First-principles data

formula; symmetry; case; functional; remark; result
CaHg3; P63/mmc; r2SCAN structure; r2SCAN + SOC + Boltzmann transport with a constant mean free path; the same calculation in r2SCAN missed its lab check; "effective carrier density derived from the magnitude of the averaged Hall coefficient at 295 K 2.85 ×10²² cm⁻³; Hall-effect mobility at 295 K per nm of carrier mean free path 1.43 cm²/(V s)"
P2 adsorbed on Al/Ir-terminated IrAl(110); -; -; RPBE//rev-vdW-DF2; "the same calculation in rev-vdW-DF2 missed its lab check; an adsorbate's atoms are at most weakly bonded to each other"; energy of formation from PH3(g) and H2(g) -1.94 eV
monoclinic HfO2; P2_1/c, #14; F-on-O substitution adjacent to H at an interstitial site, on the O site with 3 Hf neighbours at a mean 2.08 Å, net spin 1 μB at charge -1 and 0 μB at charge -2, in a metastable form at charge -2; HSE; "one charge is never the lowest (negative U); one charge would lose its carrier to a band"; "double acceptor level (−/2−) above Ev 5.75 eV; double acceptor level (−/2−) below Ec -0.03 eV"
RuAl(110)/Ti(0001) coincidence interface containing interstitial hydrogen; -; one solute atom per 1.26 nm², matched at 10:18 surface cells, rotated by 5.3°, Ti strained by -2.2% and -4.2%; r²SCAN; "this method missed its lab check; an idealized interface, with no sites tried inside the Ti; the conductor would break within itself first"; "Δ(2γ_int) per solute atom in the Rice-Wang model, solute on the Ti fracture surface (negative = embrittling) -0.71 eV; ΔW_sep (solute on the Ti fracture surface) -0.09 J/m^2"
CoCp adsorbed on Si-terminated CoSi2(111) precovered with 2.0 Co(Cp) per nm²; -; 1.49 nm² cell; rev-vdW-DF2; -; "minimum adsorbate–surface Co–Si distance 2.50 angstrom; shortest Co-Co bond length at the adsorbate/surface interface 2.73 angstrom; cobalt–carbon bond length in the adsorbate 2.09 angstrom; C–C bond length in the adsorbate 1.43 angstrom"
initially clean Si(100)-p(2×2) with buckled dimers after adsorption of 3.4 F atoms per nm²; -; removal of one surface atom as SiF4(g), 1.18 nm² cell; HSE06//r2SCAN+rVV10; "not checked against measurements; an upper bound"; removal energy of the most easily removed site found, with surface species providing any ligands 4.26 eV
clean TiN(100) surface; -; inhibitor layer of (diethylamino)trimethylsilane (bound by SiMe3(NEt2) → SiC7H18N* + ½ H2), 1.78 nm² cell; RPBE//r2SCAN+rVV10; "r2SCAN+rVV10 missed its lab check on layers' densities and losses; this layer may not form"; saturation uptake per unit area, until sites run out or further molecules gain over 0.5 eV less than the first 1.7 molecules per nm²
freestanding ZrO2 membrane with (110) faces and 4 cation layers, derived from the centrosymmetric Pbcn polymorph; -; indexed on a 5.0 × 5.6 × 5.2 Å cell, with 2 H2O taken up on each face per 39 Å² cell; PBEsol on r2SCAN+rVV10 geometries; "not checked against measurements; the Pbcn crystal isn't quite a minimum; it may have no barrier to the lower form; sensitive to the arrangement of H; only metastable"; absolute electrostatic potential energy difference between the vacuum regions on either side of the slab 0.00 eV
otherwise hydrogen-covered, 2×1-reconstructed (001) surface of silicon; -; "reaction SnCl2(g) → SnCl2* (addition to dangling bonds; the Sn atom bridges the two sites) at the two atoms of one dimer (bare Ge and bare Ge), 2.36 nm² cell"; r2SCAN+rVV10; "this method missed its lab check on barriers; no saddle was found; the barrier from the intact adsorbed state is unknown"; activation barrier (from the start of the path) 0.00 eV
WC; P-6m2; Cu on C's site; optB86b-vdW on r2SCAN geometries; not checked against measurements; heat of solution of copper (references: bulk Cu, diamond-phase carbon) 6.33 eV
clean AlN(10-10) surface; -; "Si atom (in C4H12NSi; bonded to 2 C and N, and to N of the surface) of reacted SiMe2(NMe2)2 (split into C4H12NSi (on Al and N) and C2H6N (on Al)), coverage 1.08 per nm²"; r2SCAN on r2SCAN+rVV10 geometries; other products may be lower; "ground-state q_Bader(Si) 2.87 e; Q_Bader of Si (final state, incl. core-hole charge) 2.18 e; adsorbate's uptake of Bader electrons in response to core ionisation (overstates the charge transfer) 0.39"
Cu; Fm-3m, #225; W_Cu-H_i pair, 108-site supercell, 4.04 Å apart, sharing 1 host neighbour, H beside 6 Cu; r²SCAN; not checked against measurements; E_bind (> 0 attractive, < 0 repulsive) 0.050 eV
amorphous InGaZnO4 with one O atom replaced by F; -; at an O site originally bonded to Ga at 1.89 Å, Zn at 2.02 Å, In at 2.18 Å, Fermi level at the conduction band minimum, against ½F2 and ½O2; r²SCAN; "a learned potential made the glass; not checked against measurements; one site in one model; in a larger cell the conduction band may take its electrons"; E^f (q = -1) 1.80 eV
Σ9 (111)/(-1-15)[1-10] asymmetric tilt grain boundary in rock-salt TaC; -; -; LAK + Landauer transport; "the same calculation in r2SCAN missed its lab check on pure metals' clean boundaries; may not be converged"; "RA product 2.59 fΩ m²; electron reflection coefficient R (mean), (111) side incidence 75.2 %; electron reflection coefficient R (mean), (-1-15) side incidence 72.1 %; Landauer conductance per unit area 0.2840 ×10¹⁵ S/m²"
near-interface Si dangling bond with two Si neighbours and one O neighbour in La:HfO2/SiO2/Si(001); -; 0.4 Å into the Si from interface 4, the lower (001) face of Si against SiO2, total charge 0, reaction: Si• + H2 → Si-H + H; r2SCAN + harmonic transition-state theory; "one path at one site in one model; the released atom ends up bonded, not free; only H's modes are counted; no tunnelling; the same calculation in HSE06 missed its lab check"; "kf,H/kf,D at 125 °C 4.4; kf,H/kf,D at 400 °C 2.8; factor by which the reverse reaction is faster with hydrogen than with deuterium at 125 °C 4.7; factor by which the reverse reaction is faster with hydrogen than with deuterium at 400 °C 2.4"
clean RuAl(110) surface; -; "surface Ru atom (bonded to 6 Al and 4 Ru, and to Si of the adsorbate; 0.1 Å above the adsorbate-free surface's top heavy atom) beside reacted SiH2 (split into SiH (on Ru) and H (on Ru)), coverage 1.00 per nm²"; r2SCAN ΔSCF on r2SCAN+rVV10 geometries; "its lab check passed, but had no case like this; its calibration, in a metal, may not carry over; other products may be lower"; Ru 3d5/2 XPS peak position on a Fermi-referenced binding-energy scale calibrated with one measured line 278.89 eV